{"compound": "beta-Ga2O3", "space_group": "C2/m", "system": "Ca on Ga's site next to a vacancy of O, charge +2, spin 1/2, on the Ga site with 4 O at a mean 1.84 Å and the O site with 3 Ga at a mean 1.91 Å, about C1 symmetry, nucleus: Ga with 4 O at 1.82 to 1.85 Å, 3.33 Å from the atom with the most spin", "method": "r2SCAN on HSE06 geometries", "remark": "the isotropic part lacks core polarization; in a test radical the isotropic part was over 25% off the all-electron value", "⁶⁹Ga isotropic hyperfine coupling [MHz]": -20.5, "axial hyperfine coupling constant b of ⁶⁹Ga (with A∥ = a + 2b) [MHz]": 0.60}
{"compound": "alpha-gallium(III) nitride", "system": "Sr-for-Ga substitution (Sr_Ga), charge 0, spin 1/2, about Cs symmetry, nucleus: Ga with 4 N at 1.93 to 1.95 Å, 3.29 Å from the atom with the most spin", "method": "r2SCAN on HSE06 geometries", "remark": "the isotropic part lacks core polarization; in a test radical the isotropic part was over 25% off the all-electron value", "⁶⁹Ga isotropic hyperfine coupling [MHz]": -8.64, "axial hyperfine coupling constant b of ⁶⁹Ga (with A∥ = a + 2b) [MHz]": 0.57}
{"compound": "zinc-blende gallium(III) phosphide", "space_group": "F-43m, cubic", "system": "Li-for-Ga substitution (Li_Ga), charge -1, spin 1/2, about C3v symmetry, nucleus: Ga with 4 P at 2.33 to 2.38 Å, 6.01 Å from the atom with the most spin, mean of 3 alike", "method": "DFT-HSE06", "remark": "rough, as it's sensitive to the k-mesh; the isotropic part lacks core polarization", "⁶⁹Ga isotropic hyperfine coupling [MHz]": 3.15, "axial hyperfine coupling constant b of ⁶⁹Ga (with A∥ = a + 2b) [MHz]": 3.78}
{"compound": "zinc-blende gallium(III) arsenide", "space_group": "F-43m, cubic", "system": "O-Be pair (O_As–Be_Ga), charge -1, spin 1/2, about Cs symmetry, nucleus: Ga with 4 As at 2.45 to 2.46 Å, 4.05 Å from the atom with the most spin, mean of 2 alike", "method": "DFT-HSE06", "remark": "this charge is never the stable one; the isotropic part lacks core polarization", "⁶⁹Ga isotropic hyperfine coupling [MHz]": 138, "axial hyperfine coupling constant b of ⁶⁹Ga (with A∥ = a + 2b) [MHz]": 5.59}